With DFT-PBEsol, we obtain for L12 Fe3Ni(111) in Pm-3m (8.1 Å film) a γ_surf of 2.58 J/m2. Calculations on zinc-blende SiGe(110) (15.9 Å film, hydrogen-capped) with DFT (r2SCAN) yield an E_surf with the bulk solid and H2 molecules as reference states of 0.263 J/m2. Calculations on fcc palladium with DFT-PBE (remark: doubtful) yield a density of states within about 0.4 eV of the Fermi energy of 1.650 states/eV per atom. Calculations on a 2D sheet of Sb2Te3 (antimony tritelluride) in R-3m (3 layers) with DFT (LDA) yield a cleavage energy E_cl of 0.33 J/m2. With r2SCAN+rVV10, we obtain for a (001)-cut slab of MoPt2 (about 12 Å thick) a density of states within about 0.2 eV of the Fermi energy of 0.810 states/eV per atom. Calculations on the Li_i[0] defect in GaAl3N4 in P-42m (under -3% of biaxial strain in the (001) plane, 32-atom cell, from the pure elements) with PBE+D3 yield an E_f of 2.48 eV. Calculations on the Fe_P[0] defect in FePI in Pmn21 (24-atom cell) with DFT-PBEsol (remark: doubtful) yield a total spin moment m_s of the cell of 3.001 μ_B. With DFT (r2SCAN), we obtain for chalcopyrite AGS(110) in I-42d (4.1 Å film) an IP of 6.53 eV.